DFT results

crystal; space group; system; theory; migration barrier via the ion's own sites only [eV]
ordered Mg0.125Zn0.875Se; F-43m, no. 216; migration of the Mg vacancy, ion charge: 2, path: the easiest; HSE06 on a learned potential's paths; 2.12
YAl7N8; Cm; Y migration by the vacancy mechanism, charge: 3, path: the easiest; HSE06 on a learned potential's paths; 4.18
YLa3O6; Ia-3, no. 206; migration of the La vacancy, ion charge: 3, path: the easiest; r²SCAN on a learned potential's paths; 1.93